First-principles data

| formula | symmetry | system | theory | remark | result |
|---|---|---|---|---|---|
| tetragonal Cd2TeSe | I-42d | N_Se, in the growth that favours it most | r2SCAN+rVV10 with HSE06 band edges | - | defect formation energy at the valence band maximum (q = +1) 4.17 eV; defect formation energy at the valence band maximum (q = 0) 3.47 eV; defect formation energy at the valence band maximum (q = -1) 3.52 eV |
| cubic Ba2SmNbO6 | Fm-3m | (100) surface, O termination above 2 Ba, from the bulk band edges | HSE06 hybrid DFT | 4f levels left out | ionization potential (IP) 5.10 eV |
| tetragonal TbSF | P4/nmm | vanadium at the Tb position | r2SCAN with HSE06 band edges | 4f levels left out | E(2+/1+) - E_VBM 0.12 eV; E_CBM - E(2+/1+) 2.06 eV; E(1+/0) - E_VBM 0.55 eV; E_CBM - E(1+/0) 1.63 eV; E(0/1−) - E_VBM 1.42 eV; E_CBM - E(0/1−) 0.75 eV |
| orthorhombic UBr2Cl | Cmcm | - | HSE06 hybrid DFT | - | calculated band gap of the monolayer 2.15 eV |
| tetragonal EuCuTeF | P4/nmm | (101) surface, Te termination above CuF, from the bulk band edges | HSE06 hybrid DFT | - | ionization potential (IP) 4.85 eV |
| SrAgSeF | P4/nmm | (001) surface, ending in half a plane of Ag over Se, from the bulk band edges | r2SCAN meta-GGA | - | ionization potential (IP) 5.43 eV |
| cubic GaAs | - | O_As–Si_Ga | r2SCAN meta-GGA | - | E_rel (lowest found at r = 4.7 Å, q = +2, zero at the nearest pair) 0.28 eV |
| BaP4Te2 | Pnma | Te vacancy, site 4c at 0.44 0.25 0.44, in the growth that favours it most | r2SCAN+rVV10 with HSE06 band edges | - | defect formation energy at the valence band maximum (q = +1) 0.52 eV; defect formation energy at the valence band maximum (q = 0) 0.71 eV; defect formation energy at the valence band maximum (q = -1) 2.17 eV; defect formation energy at the valence band maximum (q = -2) 3.41 eV; defect formation energy at the valence band maximum (q = -3) 5.57 eV; defect formation energy at the valence band maximum (q = -4) 7.05 eV |
| rhombohedral CdInPS | R3m | H_i, in the growth that favours it most | r2SCAN+rVV10 with HSE06 band edges | further charges may be stable | defect formation energy at the valence band maximum (q = +1) 0.40 eV; defect formation energy at the valence band maximum (q = -1) 3.50 eV |
| orthorhombic LaYCuSi3 | Fmmm | (010) surface, half a plane of LaY termination above CuSi3 | r2SCAN meta-GGA | - | average surface stress (f_xx + f_yy)/2 (positive in tension) 0.4 N/m |
| baddeleyite (ZrO2) | - | Cl_O–N_O | HSE06 hybrid DFT | - | E(0/1−) - E_VBM 4.95 eV; E_CBM - E(0/1−) 0.26 eV |
| rhombohedral ZnInPS | R3m | P_S | DD-RSH-CAM | - | E(0/1−) - E_VBM 0.05 eV; E_CBM - E(0/1−) 1.90 eV |
| monoclinic Ba2LaNbO6 | C2/m | Tb_La, in the growth that favours it most | r2SCAN with HSE06 band edges | further charges may be stable | formation energy for E_F in the middle of the band gap 0.13 eV |
| monoclinic HfO2 | P21/c | Sc on Hf's site | PBE0 | - | E(0/1−) - E_VBM 0.94 eV |
| orthorhombic Si2ON2 | Cmc21 | C_N | r2SCAN with HSE06 band edges | - | zero-phonon line for electron capture in charge state 0 3.82 eV; lattice relaxation energy for electron capture by the 0 charge state 0.96 eV; average phonon energy for electron capture in charge state 0 99 meV; lower bound on the HR factor for electron capture at charge 0 9.7; classical nonradiative multiphonon (NMP) barrier for electron capture in charge state 0 2.14 eV; PL band maximum ħω_max for radiative capture of a CBM electron in charge state 0 2.86 eV |
| Y4CON2 | I4/mmm | (100) surface, ending in Y4CON2 over Y4CON2 | r2SCAN meta-GGA | - | workfunction 2.69 eV |